1. In3SbP2 [I-4m2]: r2SCAN bulk modulus B0 58 GPa
2. PtCu3 [Pm-3m]: PET-OMat-S (machine-learned potential) bulk modulus B0 174 GPa
3. In3PAsSb [Cm]: PBEsol bulk modulus B0 55 GPa
4. cubic Hg4TeSe3 [P-43m]: LDA bulk modulus B0 54 GPa